Relaxed structures from a DFT study of CF3C(O)CC(CF3)O adsorbed on Ir(100)

They can include metastable forms and reference structures, such as a clean host or a free molecule. Learned potentials proposed many of the starting structures, and made any amorphous part.

A slab (C5F6Ir125O2), relaxed in rev-vdW-DF2 with the first 75 atoms held:
138
Lattice="13.643 0 0 0 13.643 0 0 0 25" pbc="T T F"
Ir 0 0 6
Ir 2.729 0 6
Ir 5.457 0 6
Ir 8.186 0 6
Ir 10.914 0 6
Ir 0 2.729 6
Ir 2.729 2.729 6
Ir 5.457 2.729 6
Ir 8.186 2.729 6
Ir 10.914 2.729 6
Ir 0 5.457 6
Ir 2.729 5.457 6
Ir 5.457 5.457 6
Ir 8.186 5.457 6
Ir 10.914 5.457 6
Ir 0 8.186 6
Ir 2.729 8.186 6
Ir 5.457 8.186 6
Ir 8.186 8.186 6
Ir 10.914 8.186 6
Ir 0 10.914 6
Ir 2.729 10.914 6
Ir 5.457 10.914 6
Ir 8.186 10.914 6
Ir 10.914 10.914 6
Ir 1.364 1.364 7.929
Ir 4.093 1.364 7.929
Ir 6.822 1.364 7.929
Ir 9.55 1.364 7.929
Ir 12.279 1.364 7.929
Ir 1.364 4.093 7.929
Ir 4.093 4.093 7.929
Ir 6.822 4.093 7.929
Ir 9.55 4.093 7.929
Ir 12.279 4.093 7.929
Ir 1.364 6.822 7.929
Ir 4.093 6.822 7.929
Ir 6.822 6.822 7.929
Ir 9.55 6.822 7.929
Ir 12.279 6.822 7.929
Ir 1.364 9.55 7.929
Ir 4.093 9.55 7.929
Ir 6.822 9.55 7.929
Ir 9.55 9.55 7.929
Ir 12.279 9.55 7.929
Ir 1.364 12.279 7.929
Ir 4.093 12.279 7.929
Ir 6.822 12.279 7.929
Ir 9.55 12.279 7.929
Ir 12.279 12.279 7.929
Ir 0 0 9.859
Ir 2.729 0 9.859
Ir 5.457 0 9.859
Ir 8.186 0 9.859
Ir 10.914 0 9.859
Ir 0 2.729 9.859
Ir 2.729 2.729 9.859
Ir 5.457 2.729 9.859
Ir 8.186 2.729 9.859
Ir 10.914 2.729 9.859
Ir 0 5.457 9.859
Ir 2.729 5.457 9.859
Ir 5.457 5.457 9.859
Ir 8.186 5.457 9.859
Ir 10.914 5.457 9.859
Ir 0 8.186 9.859
Ir 2.729 8.186 9.859
Ir 5.457 8.186 9.859
Ir 8.186 8.186 9.859
Ir 10.914 8.186 9.859
Ir 0 10.914 9.859
Ir 2.729 10.914 9.859
Ir 5.457 10.914 9.859
Ir 8.186 10.914 9.859
Ir 10.914 10.914 9.859
Ir 1.369 1.369 11.81
Ir 4.092 1.36 11.818
Ir 6.803 1.385 11.829
Ir 9.545 1.365 11.808
Ir 12.271 1.359 11.801
Ir 1.368 4.087 11.81
Ir 4.089 4.093 11.819
Ir 6.812 4.102 11.813
Ir 9.558 4.092 11.802
Ir 12.273 4.094 11.807
Ir 1.372 6.798 11.821
Ir 4.096 6.825 11.823
Ir 6.833 6.831 11.795
Ir 9.565 6.824 11.8
Ir 12.283 6.818 11.809
Ir 1.365 9.543 11.803
Ir 4.106 9.547 11.823
Ir 6.807 9.539 11.834
Ir 9.551 9.556 11.802
Ir 12.28 9.551 11.807
Ir 1.353 12.279 11.797
Ir 4.091 12.277 11.803
Ir 6.827 12.281 11.8
Ir 9.55 12.283 11.808
Ir 12.276 12.277 11.811
Ir 8.182 0 13.629
Ir 10.911 0 13.628
Ir 8.2 2.734 13.629
Ir 10.909 2.727 13.626
Ir 13.611 2.72 13.619
Ir 8.224 5.464 13.619
Ir 10.921 5.459 13.629
Ir 13.637 5.453 13.632
Ir 2.693 8.212 13.62
Ir 8.216 8.192 13.624
Ir 10.918 8.189 13.626
Ir 13.633 8.185 13.627
Ir 0.004 10.912 13.625
Ir 2.724 10.921 13.623
Ir 5.458 10.943 13.632
Ir 8.186 10.92 13.628
Ir 10.911 10.913 13.626
Ir 2.719 13.62 13.619
Ir 5.458 13.636 13.626
Ir 13.637 13.64 13.628
Ir 2.616 2.682 13.677
Ir 5.517 2.728 13.692
Ir 5.614 5.454 13.745
Ir 5.456 8.214 13.687
Ir 2.655 5.479 13.789
O 3.961 3.002 15.248
C 4.145 5.45 15.179
C 3.468 4.249 15.556
O 5.061 7.696 15.601
C 5.128 6.362 15.71
F 1.59 3.343 16.738
C 2.614 4.218 16.828
C 5.967 5.928 16.919
F 7.193 6.488 16.889
F 6.116 4.586 16.97
F 2.11 5.439 17.096
F 3.38 3.841 17.877
F 5.358 6.324 18.06

A slab (C5F6Ir125O2), relaxed in rev-vdW-DF2 with the first 75 atoms held:
138
Lattice="13.643 0 0 0 13.643 0 0 0 25" pbc="T T F"
Ir 0 0 6
Ir 2.729 0 6
Ir 5.457 0 6
Ir 8.186 0 6
Ir 10.914 0 6
Ir 0 2.729 6
Ir 2.729 2.729 6
Ir 5.457 2.729 6
Ir 8.186 2.729 6
Ir 10.914 2.729 6
Ir 0 5.457 6
Ir 2.729 5.457 6
Ir 5.457 5.457 6
Ir 8.186 5.457 6
Ir 10.914 5.457 6
Ir 0 8.186 6
Ir 2.729 8.186 6
Ir 5.457 8.186 6
Ir 8.186 8.186 6
Ir 10.914 8.186 6
Ir 0 10.914 6
Ir 2.729 10.914 6
Ir 5.457 10.914 6
Ir 8.186 10.914 6
Ir 10.914 10.914 6
Ir 1.364 1.364 7.929
Ir 4.093 1.364 7.929
Ir 6.822 1.364 7.929
Ir 9.55 1.364 7.929
Ir 12.279 1.364 7.929
Ir 1.364 4.093 7.929
Ir 4.093 4.093 7.929
Ir 6.822 4.093 7.929
Ir 9.55 4.093 7.929
Ir 12.279 4.093 7.929
Ir 1.364 6.822 7.929
Ir 4.093 6.822 7.929
Ir 6.822 6.822 7.929
Ir 9.55 6.822 7.929
Ir 12.279 6.822 7.929
Ir 1.364 9.55 7.929
Ir 4.093 9.55 7.929
Ir 6.822 9.55 7.929
Ir 9.55 9.55 7.929
Ir 12.279 9.55 7.929
Ir 1.364 12.279 7.929
Ir 4.093 12.279 7.929
Ir 6.822 12.279 7.929
Ir 9.55 12.279 7.929
Ir 12.279 12.279 7.929
Ir 0 0 9.859
Ir 2.729 0 9.859
Ir 5.457 0 9.859
Ir 8.186 0 9.859
Ir 10.914 0 9.859
Ir 0 2.729 9.859
Ir 2.729 2.729 9.859
Ir 5.457 2.729 9.859
Ir 8.186 2.729 9.859
Ir 10.914 2.729 9.859
Ir 0 5.457 9.859
Ir 2.729 5.457 9.859
Ir 5.457 5.457 9.859
Ir 8.186 5.457 9.859
Ir 10.914 5.457 9.859
Ir 0 8.186 9.859
Ir 2.729 8.186 9.859
Ir 5.457 8.186 9.859
Ir 8.186 8.186 9.859
Ir 10.914 8.186 9.859
Ir 0 10.914 9.859
Ir 2.729 10.914 9.859
Ir 5.457 10.914 9.859
Ir 8.186 10.914 9.859
Ir 10.914 10.914 9.859
Ir 1.367 1.381 11.801
Ir 4.101 1.374 11.8
Ir 6.825 1.365 11.809
Ir 9.553 1.357 11.808
Ir 12.282 1.365 11.806
Ir 1.361 4.093 11.806
Ir 4.09 4.1 11.808
Ir 6.817 4.092 11.809
Ir 9.542 4.083 11.801
Ir 12.276 4.076 11.802
Ir 1.342 6.836 11.822
Ir 4.065 6.844 11.831
Ir 6.813 6.811 11.797
Ir 9.55 6.824 11.81
Ir 12.259 6.812 11.792
Ir 9.544 9.549 11.818
Ir 12.276 9.547 11.823
Ir 1.367 9.554 11.823
Ir 4.099 9.551 11.818
Ir 6.822 9.55 11.804
Ir 1.385 12.288 11.793
Ir 4.093 12.277 11.811
Ir 6.83 12.289 11.797
Ir 9.579 12.257 11.831
Ir 12.301 12.264 11.822
Ir 0.012 0.027 13.623
Ir 2.74 0.038 13.618
Ir 5.466 0.004 13.627
Ir 10.923 0.009 13.631
Ir 0 2.729 13.629
Ir 2.732 2.737 13.625
Ir 5.458 2.732 13.627
Ir 8.185 2.725 13.627
Ir 10.911 2.72 13.625
Ir 2.72 5.449 13.631
Ir 10.903 5.42 13.618
Ir 13.631 5.431 13.623
Ir 5.454 5.462 13.628
Ir 8.177 5.453 13.627
Ir 5.462 8.185 13.627
Ir 8.159 8.176 13.62
Ir 5.484 10.924 13.62
Ir 8.181 10.915 13.627
Ir 8.189 13.638 13.628
Ir 2.723 8.131 13.698
Ir 10.861 8.074 13.671
Ir 13.616 8.058 13.745
Ir 0.027 11.043 13.745
Ir 2.782 11.028 13.672
Ir 10.92 10.968 13.699
C 0.002 9.551 15.129
O 11.211 9.409 15.266
O 2.436 9.688 15.265
C 12.452 8.913 15.57
C 1.196 10.185 15.571
F 11.514 7.098 16.816
F 2.139 11.996 16.818
C 12.44 8.077 16.851
C 1.211 11.02 16.852
F 0.005 7.518 17.07
F 0.005 11.582 17.072
F 12.152 8.879 17.903
F 1.498 10.217 17.903

A slab (C5F6Ir125O2), relaxed in rev-vdW-DF2 with the first 75 atoms held:
138
Lattice="13.643 0 0 0 13.643 0 0 0 25" pbc="T T F"
Ir 0 0 6
Ir 2.729 0 6
Ir 5.457 0 6
Ir 8.186 0 6
Ir 10.914 0 6
Ir 0 2.729 6
Ir 2.729 2.729 6
Ir 5.457 2.729 6
Ir 8.186 2.729 6
Ir 10.914 2.729 6
Ir 0 5.457 6
Ir 2.729 5.457 6
Ir 5.457 5.457 6
Ir 8.186 5.457 6
Ir 10.914 5.457 6
Ir 0 8.186 6
Ir 2.729 8.186 6
Ir 5.457 8.186 6
Ir 8.186 8.186 6
Ir 10.914 8.186 6
Ir 0 10.914 6
Ir 2.729 10.914 6
Ir 5.457 10.914 6
Ir 8.186 10.914 6
Ir 10.914 10.914 6
Ir 1.364 1.364 7.929
Ir 4.093 1.364 7.929
Ir 6.822 1.364 7.929
Ir 9.55 1.364 7.929
Ir 12.279 1.364 7.929
Ir 1.364 4.093 7.929
Ir 4.093 4.093 7.929
Ir 6.822 4.093 7.929
Ir 9.55 4.093 7.929
Ir 12.279 4.093 7.929
Ir 1.364 6.822 7.929
Ir 4.093 6.822 7.929
Ir 6.822 6.822 7.929
Ir 9.55 6.822 7.929
Ir 12.279 6.822 7.929
Ir 1.364 9.55 7.929
Ir 4.093 9.55 7.929
Ir 6.822 9.55 7.929
Ir 9.55 9.55 7.929
Ir 12.279 9.55 7.929
Ir 1.364 12.279 7.929
Ir 4.093 12.279 7.929
Ir 6.822 12.279 7.929
Ir 9.55 12.279 7.929
Ir 12.279 12.279 7.929
Ir 0 0 9.859
Ir 2.729 0 9.859
Ir 5.457 0 9.859
Ir 8.186 0 9.859
Ir 10.914 0 9.859
Ir 0 2.729 9.859
Ir 2.729 2.729 9.859
Ir 5.457 2.729 9.859
Ir 8.186 2.729 9.859
Ir 10.914 2.729 9.859
Ir 0 5.457 9.859
Ir 2.729 5.457 9.859
Ir 5.457 5.457 9.859
Ir 8.186 5.457 9.859
Ir 10.914 5.457 9.859
Ir 0 8.186 9.859
Ir 2.729 8.186 9.859
Ir 5.457 8.186 9.859
Ir 8.186 8.186 9.859
Ir 10.914 8.186 9.859
Ir 0 10.914 9.859
Ir 2.729 10.914 9.859
Ir 5.457 10.914 9.859
Ir 8.186 10.914 9.859
Ir 10.914 10.914 9.859
Ir 1.364 1.36 11.809
Ir 4.083 1.356 11.797
Ir 6.822 1.364 11.804
Ir 9.56 1.373 11.797
Ir 12.279 1.368 11.809
Ir 1.355 4.085 11.801
Ir 4.095 4.092 11.81
Ir 6.82 4.087 11.818
Ir 9.528 4.121 11.832
Ir 12.271 4.095 11.808
Ir 1.348 6.819 11.802
Ir 4.084 6.802 11.792
Ir 6.818 6.819 11.823
Ir 9.536 6.844 11.822
Ir 12.279 6.824 11.806
Ir 1.364 9.547 11.806
Ir 4.108 9.528 11.822
Ir 6.825 9.553 11.823
Ir 9.559 9.571 11.793
Ir 12.295 9.553 11.801
Ir 1.372 12.276 11.808
Ir 4.115 12.251 11.831
Ir 6.823 12.285 11.818
Ir 9.548 12.279 11.811
Ir 12.289 12.287 11.801
Ir 0.003 0.001 13.627
Ir 5.456 0.004 13.627
Ir 8.195 0.026 13.62
Ir 10.919 0.009 13.627
Ir 2.724 2.72 13.627
Ir 5.447 2.702 13.62
Ir 8.186 2.724 13.627
Ir 10.91 2.732 13.628
Ir 13.64 2.728 13.627
Ir 2.692 5.446 13.618
Ir 10.923 5.466 13.631
Ir 13.635 5.454 13.625
Ir 0 8.186 13.629
Ir 2.703 8.174 13.624
Ir 10.941 8.198 13.623
Ir 0.009 10.918 13.625
Ir 2.72 10.906 13.631
Ir 10.952 10.925 13.618
Ir 2.733 13.64 13.628
Ir 5.345 5.404 13.671
Ir 8.239 5.463 13.699
Ir 5.329 8.158 13.746
Ir 8.315 8.213 13.744
Ir 5.402 10.909 13.699
Ir 8.299 10.968 13.672
C 6.823 8.189 15.128
O 6.678 5.756 15.267
O 6.96 10.623 15.265
C 6.185 6.997 15.571
C 7.457 9.383 15.57
F 4.37 6.064 16.819
C 8.296 9.398 16.849
F 9.274 10.324 16.81
C 5.349 6.988 16.852
F 4.793 8.197 17.071
F 8.855 8.191 17.069
F 6.151 6.7 17.905
F 7.497 9.687 17.902

A slab (C5F6Ir125O2), relaxed in rev-vdW-DF2 with the first 75 atoms held:
138
Lattice="13.643 0 0 0 13.643 0 0 0 25" pbc="T T F"
Ir 0 0 6
Ir 2.729 0 6
Ir 5.457 0 6
Ir 8.186 0 6
Ir 10.914 0 6
Ir 0 2.729 6
Ir 2.729 2.729 6
Ir 5.457 2.729 6
Ir 8.186 2.729 6
Ir 10.914 2.729 6
Ir 0 5.457 6
Ir 2.729 5.457 6
Ir 5.457 5.457 6
Ir 8.186 5.457 6
Ir 10.914 5.457 6
Ir 0 8.186 6
Ir 2.729 8.186 6
Ir 5.457 8.186 6
Ir 8.186 8.186 6
Ir 10.914 8.186 6
Ir 0 10.914 6
Ir 2.729 10.914 6
Ir 5.457 10.914 6
Ir 8.186 10.914 6
Ir 10.914 10.914 6
Ir 1.364 1.364 7.929
Ir 4.093 1.364 7.929
Ir 6.822 1.364 7.929
Ir 9.55 1.364 7.929
Ir 12.279 1.364 7.929
Ir 1.364 4.093 7.929
Ir 4.093 4.093 7.929
Ir 6.822 4.093 7.929
Ir 9.55 4.093 7.929
Ir 12.279 4.093 7.929
Ir 1.364 6.822 7.929
Ir 4.093 6.822 7.929
Ir 6.822 6.822 7.929
Ir 9.55 6.822 7.929
Ir 12.279 6.822 7.929
Ir 1.364 9.55 7.929
Ir 4.093 9.55 7.929
Ir 6.822 9.55 7.929
Ir 9.55 9.55 7.929
Ir 12.279 9.55 7.929
Ir 1.364 12.279 7.929
Ir 4.093 12.279 7.929
Ir 6.822 12.279 7.929
Ir 9.55 12.279 7.929
Ir 12.279 12.279 7.929
Ir 0 0 9.859
Ir 2.729 0 9.859
Ir 5.457 0 9.859
Ir 8.186 0 9.859
Ir 10.914 0 9.859
Ir 0 2.729 9.859
Ir 2.729 2.729 9.859
Ir 5.457 2.729 9.859
Ir 8.186 2.729 9.859
Ir 10.914 2.729 9.859
Ir 0 5.457 9.859
Ir 2.729 5.457 9.859
Ir 5.457 5.457 9.859
Ir 8.186 5.457 9.859
Ir 10.914 5.457 9.859
Ir 0 8.186 9.859
Ir 2.729 8.186 9.859
Ir 5.457 8.186 9.859
Ir 8.186 8.186 9.859
Ir 10.914 8.186 9.859
Ir 0 10.914 9.859
Ir 2.729 10.914 9.859
Ir 5.457 10.914 9.859
Ir 8.186 10.914 9.859
Ir 10.914 10.914 9.859
Ir 1.358 1.362 11.818
Ir 4.089 1.376 11.81
Ir 6.825 1.364 11.804
Ir 9.545 1.365 11.805
Ir 12.279 1.367 11.814
Ir 1.371 4.095 11.818
Ir 4.092 4.09 11.814
Ir 6.826 4.092 11.805
Ir 9.547 4.093 11.804
Ir 12.283 4.081 11.81
Ir 1.378 6.816 11.822
Ir 4.075 6.805 11.834
Ir 6.82 6.824 11.802
Ir 9.549 6.824 11.808
Ir 12.275 6.821 11.8
Ir 4.1 9.543 11.801
Ir 9.549 9.548 11.809
Ir 1.364 9.55 11.802
Ir 6.823 9.552 11.809
Ir 12.272 9.557 11.801
Ir 1.351 12.284 11.823
Ir 4.096 12.279 11.8
Ir 6.823 12.276 11.808
Ir 9.551 12.276 11.802
Ir 12.296 12.295 11.834
Ir 8.186 -0.001 13.627
Ir 5.476 2.728 13.627
Ir 8.186 2.728 13.629
Ir 10.895 2.729 13.627
Ir 5.483 5.46 13.626
Ir 8.185 5.458 13.627
Ir 10.899 5.459 13.626
Ir 13.602 5.489 13.614
Ir 2.73 8.211 13.632
Ir 5.46 8.186 13.629
Ir 8.182 8.184 13.627
Ir 10.917 8.187 13.626
Ir 13.639 8.192 13.622
Ir 2.732 10.908 13.622
Ir 5.455 10.913 13.626
Ir 8.189 10.916 13.627
Ir 10.911 10.914 13.629
Ir 13.641 10.889 13.631
Ir 2.769 13.611 13.614
Ir 5.473 13.641 13.626
Ir 10.889 13.64 13.626
Ir 2.726 5.48 13.692
Ir 0.003 13.62 13.692
Ir 2.837 2.664 13.782
Ir 13.535 2.792 13.782
C 1.364 2.728 15.201
O 0.37 0.498 15.601
O 2.359 4.957 15.601
C 0.349 1.834 15.716
C 2.38 3.621 15.715
F 11.911 1.858 16.877
C 13.19 2.285 16.945
C 3.181 3.168 16.944
F 4.458 3.603 16.882
F 3.197 1.823 17.061
F 13.181 3.631 17.067
F 0.096 1.767 18.066
F 2.626 3.678 18.066
